an isolated pair of neutral S and I atoms (lowest electronic state found, relative to the separate atoms) was studied in scalar-relativistic r²SCAN (remark: not checked against measurements), where its pair interaction energy at an interatomic distance of 1.2 Å equals 71.31 eV, its pair interaction energy at an interatomic distance of 1.3 Å equals 47.33 eV, its pair interaction energy at an interatomic distance of 1.4 Å equals 30.44 eV, its pair interaction energy at an interatomic distance of 1.5 Å equals 18.76 eV, its pair interaction energy at an interatomic distance of 1.6 Å equals 10.85 eV and its pair interaction energy at an interatomic distance of 1.8 Å equals 2.158 eV.

Within scalar-relativistic LDA, an isolated neutral K–V atom pair (zero of energy at infinitely separated atoms, lowest electronic state obtained) (remark: not checked against measurements) is found to have a pair interaction energy at an interatomic distance of 0.5 Å of 886.1 eV, a pair interaction energy at an interatomic distance of 0.6 Å of 522.8 eV, a pair interaction energy at an interatomic distance of 0.7 Å of 309.6 eV, a pair interaction energy at an interatomic distance of 0.8 Å of 181.5 eV, a pair interaction energy at an interatomic distance of 0.9 Å of 113.6 eV and a pair interaction energy at an interatomic distance of 1 Å of 75.49 eV.

an isolated neutral P–Nb atom pair (zero of energy at infinitely separated atoms, lowest electronic state obtained) was studied in scalar-relativistic LDA (remark: not checked against measurements), where its pair interaction energy at an interatomic distance of 1.8 Å equals -3.248 eV and its pair interaction energy at an interatomic distance of 2 Å equals -5.113 eV.

an isolated pair of neutral O and Cu atoms (lowest electronic state found, relative to the separate atoms) was studied in scalar-relativistic MP2 (remark: not checked against measurements), where its pair interaction energy at an interatomic distance of 0.125 Å equals 11087.2 eV, its pair interaction energy at an interatomic distance of 0.15 Å equals 7990.2 eV, its pair interaction energy at an interatomic distance of 0.2 Å equals 4521.4 eV, its pair interaction energy at an interatomic distance of 0.25 Å equals 2810.8 eV, its pair interaction energy at an interatomic distance of 0.3 Å equals 1882.4 eV and its pair interaction energy at an interatomic distance of 0.35 Å equals 1312.9 eV.

Within scalar-relativistic LDA, an isolated neutral Al–Cr atom pair (zero of energy at infinitely separated atoms, lowest electronic state obtained) (remark: not checked against measurements) is found to have a pair interaction energy at an interatomic distance of 1.6 Å of 4.057 eV, a pair interaction energy at an interatomic distance of 1.8 Å of 1.077 eV, a pair interaction energy at an interatomic distance of 2 Å of -0.466 eV, a pair interaction energy at an interatomic distance of 2.2 Å of -1.282 eV and a pair interaction energy at an interatomic distance of 2.4 Å of -1.730 eV.

an isolated neutral Nb–Hf atom pair (zero of energy at infinitely separated atoms, lowest electronic state obtained) was studied in scalar-relativistic ωB97M-V (remark: not checked against measurements), where its pair interaction energy at an interatomic distance of 0.8 Å equals 587.2 eV, its pair interaction energy at an interatomic distance of 0.9 Å equals 352.3 eV and its pair interaction energy at an interatomic distance of 1 Å equals 212.8 eV.

an isolated neutral Cl–Re atom pair (zero of energy at infinitely separated atoms, lowest electronic state obtained) was studied in scalar-relativistic CCSD(T) (remark: not checked against measurements), where its pair interaction energy at an interatomic distance of 0.9 Å equals 211.7 eV.

an isolated neutral K–Ta atom pair (zero of energy at infinitely separated atoms, lowest electronic state obtained) was studied in scalar-relativistic r²SCAN (remark: not checked against measurements), where its pair interaction energy at an interatomic distance of 0.7 Å equals 596.0 eV, its pair interaction energy at an interatomic distance of 0.8 Å equals 361.1 eV and its pair interaction energy at an interatomic distance of 0.9 Å equals 223.9 eV.

Within scalar-relativistic ωB97M-V, an isolated neutral B–Co atom pair (zero of energy at infinitely separated atoms, lowest electronic state obtained) (remark: not checked against measurements) is found to have a pair interaction energy at an interatomic distance of 0.35 Å of 770.8 eV, a pair interaction energy at an interatomic distance of 0.4 Å of 550.0 eV, a pair interaction energy at an interatomic distance of 0.45 Å of 401.9 eV, a pair interaction energy at an interatomic distance of 0.5 Å of 295.7 eV, a pair interaction energy at an interatomic distance of 0.6 Å of 159.6 eV and a pair interaction energy at an interatomic distance of 0.7 Å of 86.16 eV.

Within scalar-relativistic r²SCAN, an isolated neutral Li–Mo atom pair (zero of energy at infinitely separated atoms, lowest electronic state obtained) (remark: not checked against measurements) is found to have a pair interaction energy at an interatomic distance of 0.8 Å of 67.19 eV, a pair interaction energy at an interatomic distance of 0.9 Å of 43.08 eV, a pair interaction energy at an interatomic distance of 1 Å of 27.85 eV, a pair interaction energy at an interatomic distance of 1.1 Å of 18.29 eV, a pair interaction energy at an interatomic distance of 1.2 Å of 12.23 eV and a pair interaction energy at an interatomic distance of 1.3 Å of 8.546 eV.

an isolated neutral Si–Ni atom pair (zero of energy at infinitely separated atoms, lowest electronic state obtained) was studied in scalar-relativistic ωB97M-V (remark: not checked against measurements), where its pair interaction energy at an interatomic distance of 1.1 Å equals 31.20 eV, its pair interaction energy at an interatomic distance of 1.2 Å equals 18.77 eV, its pair interaction energy at an interatomic distance of 1.3 Å equals 10.88 eV, its pair interaction energy at an interatomic distance of 1.4 Å equals 5.655 eV, its pair interaction energy at an interatomic distance of 1.5 Å equals 2.273 eV and its pair interaction energy at an interatomic distance of 1.6 Å equals 0.125 eV.

Within scalar-relativistic MP2, an isolated neutral Y–Tc atom pair (zero of energy at infinitely separated atoms, lowest electronic state obtained) (remark: not checked against measurements; less sure, as one determinant describes the pair poorly) is found to have a pair interaction energy at an interatomic distance of 0.6 Å of 1370.7 eV and a pair interaction energy at an interatomic distance of 2 Å of -2.781 eV.

an isolated neutral N–Nb atom pair (zero of energy at infinitely separated atoms, lowest electronic state obtained) was studied in scalar-relativistic r²SCAN (remark: not checked against measurements), where its pair interaction energy at an interatomic distance of 1 Å equals 32.83 eV, its pair interaction energy at an interatomic distance of 1.1 Å equals 15.84 eV, its pair interaction energy at an interatomic distance of 1.2 Å equals 5.824 eV, its pair interaction energy at an interatomic distance of 1.3 Å equals -0.071 eV, its pair interaction energy at an interatomic distance of 1.4 Å equals -3.441 eV and its pair interaction energy at an interatomic distance of 1.5 Å equals -5.191 eV.

an isolated pair of neutral Ag and Ir atoms (lowest electronic state found, relative to the separate atoms) was studied in scalar-relativistic Hartree-Fock (remark: not checked against measurements; lacks spin-orbit coupling, which matters here), where its pair interaction energy at an interatomic distance of 1.1 Å equals 171.3 eV, its pair interaction energy at an interatomic distance of 1.2 Å equals 111.4 eV, its pair interaction energy at an interatomic distance of 1.3 Å equals 73.26 eV, its pair interaction energy at an interatomic distance of 1.4 Å equals 48.90 eV, its pair interaction energy at an interatomic distance of 1.5 Å equals 32.73 eV and its pair interaction energy at an interatomic distance of 1.6 Å equals 21.93 eV.

an isolated pair of neutral Be and Co atoms (lowest electronic state found, relative to the separate atoms) was studied in scalar-relativistic ωB97M-V (remark: not checked against measurements), where its pair interaction energy at an interatomic distance of 0.35 Å equals 624.3 eV, its pair interaction energy at an interatomic distance of 0.4 Å equals 442.2 eV, its pair interaction energy at an interatomic distance of 0.45 Å equals 323.3 eV, its pair interaction energy at an interatomic distance of 0.5 Å equals 240.7 eV, its pair interaction energy at an interatomic distance of 0.6 Å equals 134.9 eV and its pair interaction energy at an interatomic distance of 0.7 Å equals 75.65 eV.

an isolated neutral Sb–Ir atom pair (zero of energy at infinitely separated atoms, lowest electronic state obtained) was studied in scalar-relativistic ωB97M-V (remark: not checked against measurements), where its pair interaction energy at an interatomic distance of 0.9 Å equals 492.4 eV and its pair interaction energy at an interatomic distance of 1 Å equals 312.0 eV.